Calculated properties

| formula | symmetry | case | method | adsorption energy of CO in the RPA [eV] |
|---|---|---|---|---|
| ZrSi2 | No. 63 | (010) surface plane | RPA, on RPBE's structures | -0.56 |
| MgSnP2 | No. 122 | (110) surface plane, sites: 2 | the study of adsorption in the RPA (on RPBE's orbitals and r2SCAN's structures) | -0.14 |
| Ca2Ni6As5 | No. 139 | (001) surface plane | RPA, on RPBE's structures | -1.00 |
| La2Mo2C3 | No. 12 | (31-1) surface plane | RPA, on RPBE's structures | -1.85 |
| TbPt2Cu3 | No. 191 | (0001) surface plane, sites: 2 | RPA, on RPBE's structures | -1.18 |